Computed values

r²SCAN+rVV10 predicts that a CuZn(110)/C-terminated MoC(0001) (tungsten carbide structure) stack has a work of separation of 4.05 J m-2, a Wad (capped at 2γ_metal) of 3.23 J m-2, an equilibrium wetting angle θeq of 0 degrees and an interfacial distance of 1.49 Å.
r²SCAN+rVV10 gives a Li(110)/TiB(210) (FeB structure) stack a work of separation of 1.99 J m-2, a Wad (capped at 2γ_metal) of 1.10 J m-2, an equilibrium wetting angle θeq of 0 degrees and an interfacial distance of 1.81 Å.
r²SCAN+rVV10 with HSE06 band edges predicts that I4/mmm Ba2ZrO4(001) on I-42m Cu2CdGeTe4(001) has a barrier height for holes going from the film to the substrate of -1.91 eV and a barrier height for electrons going from the substrate to the film of 2.18 eV.
r²SCAN+rVV10 predicts that a film of cubic AlAs(110) on cubic Si(110), coincidence cell 3 (remark: this method missed its lab check) has a barrier height for holes going from the film to the substrate of -0.51 eV and a barrier height for electrons going from the substrate to the film of 0.42 eV.
r²SCAN+rVV10 with HSE06 band edges gives a film of wurtz-stannite Cu₂MgSiS₄(110) on tetragonal InGaAs₂(100) [zincblende (110)] a barrier height for holes going from the film to the substrate of -0.53 eV and a barrier height for electrons going from the substrate to the film of 2.01 eV.
HSE06 with r²SCAN's spin-orbit shift gives monolayer WSeS stacked on monolayer MoSe₂ a calculated bandgap of the bottom layer of 1.795 eV and a calculated bandgap of the top layer of 1.904 eV.
r²SCAN+rVV10 with HSE06 band edges gives a film of orthorhombic InVO₄(010) on trigonal Te(101̄0) a barrier height for holes going from the film to the substrate of -3.43 eV and a barrier height for electrons going from the substrate to the film of 0.80 eV.
r²SCAN with HSE06 band edges gives the LaGa₂–AlGaN₂(0001) interface (remark: this method failed its lab check) an Ec − EF at the interface of 0.94 eV and an EF − Ev at the interface of 3.25 eV.
r²SCAN+rVV10 gives Cc Cu2SiSe3(010) on Fm-3m RbF(100) a work of separation of 0.16 J m-2, a shortest interatomic distance across the interface of 3.49 Å and a potential step due to the interface dipole of 0.12 eV.
r²SCAN+rVV10 with HSE06 band edges predicts that a CuPd(110)/SrO(001) (rock salt structure) stack has an Ec − EF at the interface of 2.40 eV.
r²SCAN+rVV10 with HSE06 band edges predicts that I4/mmm Ba2SnO4(001) on P63/mmc MoSe2(0001) has a barrier height for holes going from the film to the substrate of -0.08 eV and a barrier height for electrons going from the substrate to the film of 2.94 eV.
DFT-r2SCAN predicts that the VSi₂–GaN(0001) interface has an interface energy per unit area of 2.41 J m-2.